Within r2SCAN+U+rVV10, Cs4MnGe3Br12 in No. 229 is found to have a magnetic moment of 0.0 μB/atom.
SrYNi10 in No. 47 was studied in r²SCAN, where its mean Bader charge (Sr) equals 1.29 e, its mean Bader charge (Y) equals 1.74 e and its mean Bader charge (Ni) equals -0.30 e.
NiCu14Si in No. 38 was studied in r²SCAN, where its states at the Fermi level equals 0.32 per eV per atom.
Within r2SCAN+rVV10, Ba2PdBi3 in Pmm2 is found to have a states at the Fermi level per eV per atom of its element (Ba 5d) of 0.21, a states at the Fermi level per eV per atom of its element (Pd 4d) of 0.20, a states at the Fermi level per eV per atom of its element (Bi 6s) of 0.045 and a states at the Fermi level per eV per atom of its element (Bi 6p) of 0.44.
Within r²SCAN, BaPt4As6 in No. 15 is found to have a mean Bader charge (Ba) of 1.38 e, a mean Bader charge (Pt) of -0.47 e and a mean Bader charge (As) of 0.09 e.
K3Sc(BO3)2 in No. 164 was studied in r²SCAN, where its electrons per atom (filled shells, O 2p) equals 5.0 and its band centre from the valence band top (filled shells, O 2p) equals -2.75 eV.
Within r²SCAN, K2SnTeO6 in No. 146 is found to have a calculated least direct gap of 3.45 eV and a calculated band gap with spin-orbit coupling of 3.33 eV.
Y4Ni3Si in No. 25 was studied in r²SCAN, where its plasma frequency equals 2.89 eV, its rms Fermi velocity equals 3.11 ×10⁵ m/s, its resistivity times mean free path equals 21.0 ×10⁻¹⁶ Ω m², its lowest plasma frequency equals 1.66 eV, its highest plasma frequency equals 3.46 eV and its resistivity times mean free path along best axis equals 16.0 ×10⁻¹⁶ Ω m².
Within r²SCAN, Y6CuZn5 in No. 65 is found to have an electrons per atom (filled shells, Y 4d) of 2.5, a band centre from the Fermi level (filled shells, Y 4d) of -1.80 eV, an electrons per atom (filled shells, Cu 3d) of 9.7, a band centre from the Fermi level (filled shells, Cu 3d) of -3.08 eV, an electrons per atom (filled shells, Zn 3d) of 9.9 and a band centre from the Fermi level (filled shells, Zn 3d) of -7.23 eV.
Within r²SCAN, MnFe6Co in No. 166 is found to have a formation energy of 0.0 eV/atom.
Within r2SCAN+rVV10, GeF2 in No. 15 is found to have a field gradient Vzz (Ge) of -18.8 ×10²¹ V/m², a field gradient's asymmetry (Ge) of 0.61, a quadrupole coupling size (Ge) of 89.1 MHz, a highest NQR line (Ge) of 14.4 MHz, a field gradient Vzz (F) of 9.24 ×10²¹ V/m² and a field gradient's asymmetry (F) of 0.62.
Nd2CdGe2 in No. 127 was studied in r²SCAN, where its field gradient Vzz (Cd) equals -3.65 ×10²¹ V/m², its field gradient's asymmetry (Cd) equals 0.00, its field gradient Vzz (Ge) equals -11.2 ×10²¹ V/m², its field gradient's asymmetry (Ge) equals 0.31, its quadrupole coupling size (Ge) equals 53.3 MHz and its highest NQR line (Ge) equals 8.81 MHz.
Within r²SCAN, Yb(CH3ON)2(HCO2)3 in No. 5 is found to have an elastic constant (C11) of 81.6 GPa, an elastic constant (C12) of 32.9 GPa, an elastic constant (C13) of 29.0 GPa, an elastic constant (C22) of 46.0 GPa, an elastic constant (C23) of 26.3 GPa and an elastic constant (C33) of 65.8 GPa.
Within r²SCAN, Ti3Ni12Sb in No. 123 is found to have an electrons per atom (filled shells, Sb 5p) of 3.6 and a band centre from the Fermi level (filled shells, Sb 5p) of -5.53 eV.
Within r²SCAN, Zr2Rh4In3 in C2/m is found to have a mean Bader charge (Zr) of 1.64 e, a mean Bader charge (Rh) of -1.01 e and a mean Bader charge (In) of 0.25 e.
Within r2SCAN+rVV10, ordered KMg0.5Cd0.5Sb in No. 115 is found to have a mean Bader charge (K) of 0.75 e, a mean Bader charge (Mg) of 1.55 e, a mean Bader charge (Cd) of 0.16 e and a mean Bader charge (Sb) of -1.61 e.
Ti5Co4In in No. 123 was studied in r²SCAN, where its electrons per atom (filled shells, Ti 3d) equals 2.9, its band centre from the Fermi level (filled shells, Ti 3d) equals -2.10 eV, its electrons per atom (filled shells, Co 3d) equals 7.8, its band centre from the Fermi level (filled shells, Co 3d) equals -2.64 eV, its electrons per atom (filled shells, In 5s) equals 1.1 and its band centre from the Fermi level (filled shells, In 5s) equals -6.21 eV.
Within r²SCAN, ordered Hf0.5Zr0.5Si in No. 11 is found to have a field gradient Vzz (Hf) of -3.58 ×10²¹ V/m², a field gradient's asymmetry (Hf) of 0.60, a quadrupole coupling size (Hf) of 292 MHz, a highest NQR line (Hf) of 60.2 MHz, a field gradient Vzz (Zr) of -1.72 ×10²¹ V/m² and a field gradient's asymmetry (Zr) of 0.14.
Within r2SCAN+U, Hg3UTe2Br6 in C2/m is found to have an electrons per atom (filled shells, Hg 5d) of 9.9, a band centre from the valence band top (filled shells, Hg 5d) of -6.28 eV, an electrons per atom (filled shells, U 6d) of 2.3, an electrons per atom (filled shells, U 5f) of 2.8, a band centre from the valence band top (filled shells, U 5f) of -0.79 eV and an electrons per atom (filled shells, Te 5s) of 1.9.
Within r²SCAN, SrTi2Pt2 in No. 139 is found to have a field gradient Vzz (Sr) of 4.15 ×10²¹ V/m², a field gradient's asymmetry (Sr) of 0.00, a quadrupole coupling size (Sr) of 30.6 MHz, a highest NQR line (Sr) of 5.10 MHz, a field gradient Vzz (Ti) of 3.81 ×10²¹ V/m² and a field gradient's asymmetry (Ti) of 0.00.
Within r²SCAN, Ir2MnGa in No. 225 is found to have a states at Fermi level with spin-orbit coupling of 0.46 per eV per atom.
Li3AgPu2S6 in No. 12 was studied in r²SCAN, where its magnetic moment equals 0.7 μB/atom.
Ba2Ag3AlGe4 in No. 115 was studied in r²SCAN, where its wavelength (dip in reflectance) equals 640 nm and its reflectance (dip in reflectance) equals 42 %.
Within r²SCAN, SrIn2 in No. 194 is found to have a plasma frequency of 1.53 eV, a rms Fermi velocity of 5.07 ×10⁵ m/s, a resistivity times mean free path of 113 ×10⁻¹⁶ Ω m², a lowest plasma frequency of 1.09 eV, a highest plasma frequency of 1.71 eV and a resistivity times mean free path along best axis of 92.7 ×10⁻¹⁶ Ω m².